DFT-PBE run on K2Sc2SnS6 [P-31m] finished: calculated band gap = 1.14 eV
DFT-r2SCAN run on WAlB [Cmcm] finished: energy of formation = -0.33 eV/atom
r2SCAN+U+rVV10 run on AgMnF5 [P-1] finished: volume = 13.2 Å³/atom
DFT-r2SCAN run on EuPdBi [P6_3mc] finished: bulk modulus = 60 GPa
HSEsol run on Cs2NaP7 [Cm] finished: volume = 29.0 Å³/atom
DFT-r2SCAN run on Tl3OsO5 [Pmma] finished: net moment = 0.00 μB/atom
r2SCAN+rVV10 run on Tl3Mo2Cl9 [R3m] finished: calculated band gap = 2.14 eV
r2SCAN+rVV10 run on Li(NH3)Cl [P2_1] finished: net moment = 0.00 μB/atom